We ran DFT-r2SCAN on neutral V_Mn in MnPt7 (Fm-3m, #225) and found that its vacancy-induced change in total magnetic moment is 6.18 μ_B.